Computed values

Q: What does DFT (PBE) give for the (010) surface of LiTaO3 (Cmcm) (3.8 Å film)?
A: The surface energy is 3.10 J/m2.

Task: estimate the DFT (PBEsol) result for a sheet of NbCoTe₂.
Answer: lattice constant a 6.245 Å, lattice constant b 7.632 Å and height between the outermost atoms 4.665 Å

Q: What does DFT (PBE) give for MnZn (110) (Pm3̄m) (4.2 Å film) (remark: not the ground state)?
A: The surface energy is 1.50 J/m2.

Q: What does DFT (PBE) give for the B_C defect (site 3 of 5) in ordered Sn₀.₂Si₀.₈C (P3m1) (1 in 15) (remark: doubtful)?
A: The substitution energy is 1.71 eV.

Task: estimate the DFT (PBEsol) result for the (001) surface of PdNi2 (C2/c) (8.4 Å film).
Answer: net magnetic moment 0.59 μB/atom

Task: estimate the DFT (PBEsol) result for the neutral Ge_Sn defect (next to 1 Ge and 3 Sn) in ordered Sn₀.₂₅Ge₀.₆₂₅Si₀.₁₂₅ (R3m) (32-atom cell).
Answer: mean outward shift of the defect site's first shell of neighbours -0.127 Å and largest shift of a host atom 0.162 Å

Task: estimate the DFT-LDA result for AlGa3As4 (Cm).
Answer: density 4.980 g/cm³, mean distance to the nearest neighbour 2.435 Å, lattice constant a 14.78 Å, lattice constant b 3.973 Å, lattice constant c 6.873 Å and β of the conventional cell 117.7 °

Task: estimate the PET-OMat-S (machine-learned potential) result for the (010) surface plane of dicopper tin trisulfide (Cu₂SnS₃) (Cc) (17.1 Å film).
Answer: surface energy 0.40 J/m2

Task: estimate the PBE+D3(BJ) result for the Au_Zn defect in ordered Mg₀.₇₅Zn₀.₂₅O (Cmmm) (1 in 4).
Answer: net spin moment of the cell 1 μB and largest spin moment on one atom 0.481 μB

Q: What does rVV10 give for a neutral Se vacancy (site 2 of 3) in NbWSe3Te (P3m1) (24-atom cell) (remark: doubtful)?
A: The density of states within about 0.4 eV of the Fermi level is 0.321 states/eV per atom.

Task: estimate the DFT (PBEsol) result for SrFe₂O₃ (100) (Cmmm) (3.8 Å film).
Answer: surface energy 0.93 J/m2

Task: estimate the LAK result for a sheet of MoTe₄Br (P1̄) (2 layers).
Answer: calculated band gap 1.25 eV

Task: estimate the PET-MAD-S 1.6 (machine-learned potential) result for Al3GaAs2Sb2 (Pm).
Answer: longitudinal speed of sound in a polycrystal 4.865 km/s, transverse speed of sound in a polycrystal 2.769 km/s and elastic Debye temperature 309.1 K

Q: What does PET-OMAD-S (machine-learned potential) give for ordered PbS₀.₅Se₀.₅ (112̄0) (R3̄m) (6.4 Å film)?
A: The surface energy is 0.63 J/m2.

Task: estimate the HSE06 hybrid DFT result for ScIn₃Al₂N₆ (P3m1).
Answer: calculated widest gap near the Fermi level 1.882 eV and calculated gap between filled and empty levels 1.882 eV

Task: estimate the r²SCAN+rVV10 result for Ta₂MoSi₆ (001) (C222) (6.5 Å film).
Answer: work function 4.06 eV

Task: estimate the DFT (PBE) result for the neutral V_Al defect in sapphire (aluminum(III) oxide) (40-atom cell).
Answer: mean outward shift of the defect site's first shell of neighbours 0.163 Å and largest shift of a host atom 0.231 Å

Q: What does HSE06 hybrid DFT give for the Bi_Sn defect in ordered Sn₀.₅Ge₀.₅O₂ (Pmn2₁) (1 in 4) (remark: doubtful)?
A: The net spin moment of the cell is 0.500 μB and the largest spin moment on one atom is 0.088 μB.

Q: What does HSE06@PBE give for monoclinic gallium sesquioxide?
A: The calculated widest gap near the Fermi level is 4.093 eV and the calculated gap between filled and empty levels is 4.093 eV.
As measured, it has a band gap of 4.9 eV (bulk).

Task: estimate the PET-MAD-S 1.6 (machine-learned potential) result for HfZrSiGe (100) (Pmn2₁) (7.6 Å film).
Answer: surface energy 1.79 J/m2

Q: What does DFT-LDA give for Sc₃V₃Tl₂C₂ (P4̄m2) (remark: doubtful: it includes the strain energy of another functional's geometry)?
A: The formation energy is -0.30 eV/atom.

Q: What does r2SCAN meta-GGA give for InBeN (001) (Cmce) (10.1 Å film)?
A: The work function is 4.38 eV.

Task: estimate the DFT (PBE) result for the (101) surface plane of Ba-122 (barium iron arsenide) (11.4 Å film) (remark: doubtful).
Answer: density of states within about 0.2 eV of the Fermi level 1.172 states/eV per atom

Q: What does DFT (PBE) give for a neutral Hg-on-Se antisite (site 2 of 4) in Hg4SnGeSe8 (C2) (28-atom cell, from the pure elements)?
A: The formation energy is 1.10 eV.